## tetragonal La2Pt3AgGe4 (lanthanum platinum silver germanide) (space group P-4m2, #115)
r2SCAN meta-GGA results
absorption cross section per unit volume of a small sphere in water from 400 to 700 nm: 20 μm²/μm³
absorption cross section per unit volume of a small sphere in water from 700 to 1350 nm: 7.5 μm²/μm³

## monoclinic Sc6TeSe2S3 (space group C2/m, #12)
r2SCAN meta-GGA results
absorption cross section per unit volume of a small sphere in water from 400 to 700 nm: 30 μm²/μm³
absorption cross section per unit volume of a small sphere in water from 700 to 1350 nm: 9.1 μm²/μm³

## tetragonal intermetallic BaAuBi (space group I41md, #109)
r2SCAN+rVV10 results
absorption cross section per unit volume of a small sphere in water from 400 to 700 nm: 18 μm²/μm³
absorption cross section per unit volume of a small sphere in water from 700 to 1350 nm: 3.2 μm²/μm³

## tetragonal Ca2Cu3AgP4 (calcium copper silver phosphide) (space group P-4m2, #115)
r2SCAN meta-GGA results
absorption cross section per unit volume of a small sphere in water from 400 to 700 nm: 16 μm²/μm³
absorption cross section per unit volume of a small sphere in water from 700 to 1350 nm: 8.0 μm²/μm³

## rhombohedral intermetallic Zr6RhPt (space group R-3, #148)
r2SCAN meta-GGA results
absorption cross section per unit volume of a small sphere in water from 400 to 700 nm: 14 μm²/μm³
absorption cross section per unit volume of a small sphere in water from 700 to 1350 nm: 3.8 μm²/μm³

## orthorhombic intermetallic TiIr6Zn5 (space group Cmmm, #65)
r2SCAN meta-GGA results
absorption cross section per unit volume of a small sphere in water from 400 to 700 nm: 12 μm²/μm³
absorption cross section per unit volume of a small sphere in water from 700 to 1350 nm: 7.9 μm²/μm³

## orthorhombic intermetallic La2Mg4RuPt (space group Amm2, #38)
r2SCAN meta-GGA results
absorption cross section per unit volume of a small sphere in water from 400 to 700 nm: 20 μm²/μm³
absorption cross section per unit volume of a small sphere in water from 700 to 1350 nm: 6.3 μm²/μm³

## orthorhombic intermetallic VAl (space group Cmmm, #65)
r2SCAN meta-GGA results
absorption cross section per unit volume of a small sphere in water from 400 to 700 nm: 11 μm²/μm³
absorption cross section per unit volume of a small sphere in water from 700 to 1350 nm: 3.8 μm²/μm³